DFT results

the gas-phase dissociation Zn(SMe) → Zn + SMe / PBE0-D3(BJ)//ωB97X-D3(BJ) (remark: not checked against measurements) / BDE at 0 K: 1.02 eV
bare amorphous HfO2, etch step (*Br)2(*O)2HfBr2 → the surface without it + HfBr4(g) (HfBr4 leaving; once the site has reacted with 4 HBr), 1.19 nm² cell / ωB97M-V//r2SCAN+rVV10 (remark: not checked against measurements; a lower path may exist; it's only for a move to another site; one patch of a glass that a learned potential made; other bonds change too; the saddle may be that of another motion) / overall barrier including desorption (largest rise from any state to a later one): 2.83 eV
SiC [F-43m, no. 216], nitrogen on a carbon site at an antiphase domain boundary lying on (110), translated along the interface relative to the ideal geometry, total charge +1 / PBEsol on r2SCAN geometries (remark: not checked against measurements; the reference site may not be converged) / segregation energy at the site closest to the fault plane (negative = bound): 0.708 eV / E_seg at the most stable site near the fault, negative for binding: -0.053 eV
the reaction NbCp(CO)4(g) + 2 SiCl4(g) + 29/6 H2(g) → NbSi2(s) + 5/3 CH3CCH(g) + 4 CO(g) + 8 HCl(g) / ωB97M(2) with measured sublimation enthalpies and rev-vdW-DF2's formation energy of the solid (remark: the same calculation in ωB97M-V missed its lab check) / ΔH_rxn(298 K): 8.67 eV
amorphous In2O3, In atom (neighbours O at 2.05, 2.14, 2.15, 2.35 and 2.55 Å; H at 1.84 Å; nearest metal In at 3.18 Å; 1.84 Å from the defect) at interstitial H (charge -1; as H on metal; nearest metals In at 1.8 Å, In at 2.0 Å, In at 2.8 Å, In at 3.2 Å and In at 3.3 Å) / r2SCAN meta-GGA (remark: not checked against measurements; a learned potential made the glass; usually not the lowest form at this charge; without the cell's charged background, about 0.2 eV higher per unit of positive charge; with the core hole its sign may differ) / initial-state In 1s core-level binding energy shift relative to the In average in the defect-free film: 0.20 eV / initial-state chemical shift of the In 1s XPS binding energy from the same atom's defect-free value: -0.19 eV
rearranged form of bare β-Si3N4(0001), recoil ejection of N from the surface, kick 25° from the outward normal at a random open azimuth to the N atom, which has 2 N-Si bonds to the surface and is outermost, 1.50 nm² cell at 0 K / PBEsol on r2SCAN geometries (remark: not checked against measurements) / neutral N removal energy at frozen geometry: 8.00 eV
gas-phase dissociative electron attachment e⁻ + OSiMe3 → Si(O)Me2⁻ + CH3, parent molecule: trimethylsiloxyl radical / ωB97M-V//ωB97X-D3(BJ) (remark: not checked against measurements) / thermochemical threshold Eth(0 K): 0.87 eV
rutile-phase TiO2 containing 2 Al in place of Ti and 2 Cl in place of O per 8 formula units, energetically most favorable arrangement found, stress-free monoclinic cell (Cm), referred to ideal rutile axes with a ≤ b / PBEsol on r2SCAN+rVV10 geometries (remark: this method missed its lab check) / optical dielectric constant along the a axis: 5.32 / electronic dielectric constant ε∞ along b: 5.32 / high-frequency dielectric constant along c: 6.50
gas-phase dissociative ionization e⁻ + AuCl(CNMe) → AuCl⁺ + CNMe + 2 e⁻, CNMe: methyl isocyanide / PBE0-D3(BJ)//ωB97X-D3(BJ) (remark: not checked against measurements) / thermochemical threshold Eth(0 K): 13.21 eV
gaseous GaH3(NH3), name: amminetrihydridogallium / ωB97X-D3(BJ) / distance from central Ga to ligand H: 1.580 Å / distance between Ga and N: 2.154 Å / H–Ga–H interatomic angle: 118 deg / angle subtended at Ga by H and N: 98 deg
N on O's site in amorphous In-Ga-Zn oxide (In:Ga:Zn = 3:1:2), at an O site originally bonded to Zn at 1.93 Å, In at 2.17 Å, Zn at 2.22 Å, In at 2.26 Å / r2SCAN meta-GGA (remark: a learned potential made the glass; not checked against measurements, and a related check on crystals missed; one site in one model) / (1+/1-) thermodynamic transition level above the valence band edge: 0.63 eV
monoclinic Hf0.5Zr0.5O2 (P21/c), epitaxially strained to the (011) plane of the polar phase at -2% biaxial strain, in its own lowest-energy orientation, single Hf16Zr16O64 SQS / r2SCAN+rVV10 / crystallographic density: 7.839 g/cm^3 / effective IR-active phonon frequency: 324 cm⁻¹